We ran DFT-r2SCAN on Co6TaW (space group P-6m2, hexagonal) and found that its shear modulus is 117 GPa and its Young's modulus is 300 GPa.
We ran r²SCAN+rVV10 on ScB3O6 (space group C2) and found that its shear modulus is 27 GPa and its Young's modulus is 73 GPa.
When TiTa6Mo5 (space group Cmmm) is calculated with r²SCAN+rVV10, the shear modulus is 64 GPa and the Young's modulus is 175 GPa.
We ran DFT-r2SCAN on CrCo6Ga5 (space group P-3m1) and found that its shear modulus is 94 GPa and its Young's modulus is 242 GPa.
We ran r²SCAN+U on rutile cobaltous fluoride and found that its shear modulus is 31 GPa and its Young's modulus is 86 GPa. Experiment gives it a shear modulus of 37.71 GPa (rutile, 298 K, Hill average from single-crystal elastic constants, ultrasonic pulse).
When HoRbTe4 (space group P4/nbm, tetragonal) is calculated with r²SCAN+U, the shear modulus is 18 GPa and the Young's modulus is 44 GPa.
When K2Cu5Te5 (space group Cmcm) is calculated with r²SCAN+rVV10, the shear modulus is 15 GPa and the Young's modulus is 38 GPa.
We ran r²SCAN+rVV10 on Cs6ReAs4 (space group P63mc) and found that its shear modulus is 8 GPa and its Young's modulus is 21 GPa.